Calculations on a nearest-neighbor Cd_{In}–v_{P} pair in InP (charge +2, atom: P with 1 Cd at 2.48 Å and 3 In at 2.53 to 2.57 Å, 2.5 Å from the defect) with r2SCAN yield a ground-state Bader charge of P of -0.81 e and a Bader charge difference Δq of P (defective minus pristine crystal) of 0.01 e.